{"compound": "orthorhombic Cu5Pt", "space_group": "Cmmm, no. 65", "system": "at 5 gigapascals", "method": "EAM (force field)", "K0 [GPa]": 185}
{"compound": "monoclinic B3CFeMn3", "space_group": "Pm, no. 6", "system": "+2.4% biaxial strain parallel to (001)", "method": "HISS", "mean density of states in a window of roughly ±0.2 eV centred on EF [states/eV per atom]": 0.186, "spin polarisation near the Fermi level [%]": -5.54, "maximum local spin moment [μB]": 3.151}
{"compound": "Mg4SiGeO8", "space_group": "F-43m", "system": "-0.75% biaxial strain in the (001) plane", "method": "r²SCAN", "strain energy per atom [meV per atom]": 1.383, "half-trace of the in-plane stress tensor (compression negative) [GPa]": -2.748}
{"compound": "tetragonal Cu4Sn2Sr", "space_group": "I4/mcm, no. 140", "system": "+1.2% biaxial strain parallel to (001)", "method": "GGA-PBEsol", "remark": "doubtful", "strain energy per atom [meV per atom]": 2.204}
{"compound": "Co2Pt2PdNi", "space_group": "P4mm", "method": "LDA", "formation energy from the elements [eV atom⁻¹]": -0.02}
{"compound": "rhombohedral Mo7Ti6", "space_group": "R-3m, no. 166", "system": "cell parameters taken from Ti6Cr7", "method": "GGA-PBEsol", "mean NN distance [Å]": 2.456, "average Mo-site bond length (first coordination sphere) [Å]": 2.627}
{"compound": "orthorhombic Ba3Ni", "space_group": "Cmmm, no. 65", "method": "HSE", "formation energy from the elements [eV atom⁻¹]": 0.04}
{"compound": "trigonal Al2O6Te", "space_group": "P-31m, no. 162", "system": "-1.5% biaxial strain parallel to (11-20)", "method": "HLE16", "calculated band gap [eV]": 1.97}
{"compound": "C4H4N6S2", "space_group": "C2/c", "method": "LDA", "remark": "doubtful", "electron band mass [mₑ]": 6.59}
{"compound": "Pb2Cd2S3Te", "space_group": "Amm2", "method": "SG4", "mean atomic volume [Å^3/atom]": 29.6}
{"compound": "trigonal Al6Cu3Ru", "space_group": "P3m1, no. 156", "method": "PET-MAD-S 1.6 (machine-learned potential)", "mean atomic volume [Å^3/atom]": 14.8}
{"compound": "L12 Ni3Ge", "space_group": "Pm-3m", "method": "GGA-PBEsol", "mean density of states in a window of roughly ±0.2 eV centred on EF [states/eV per atom]": 0.591, "mean Fermi velocity ⟨vF⟩ [10⁵ m/s]": 1.442, "G_Hill [GPa]": 98.54, "aggregate Young's modulus Y (VRH) [GPa]": 256.8, "elastic modulus C11 [GPa]": 313.8, "elastic modulus C12 [GPa]": 169.2, "experiment": "C11 = 263 GPa (L12), C12 = 143 GPa (L12)"}